DFT results

[PET-OMat-S (machine-learned potential)] Cu3AsSe4 (P-43m): lowest optical phonon at the zone centre (negative if imaginary) = 52.54 cm⁻¹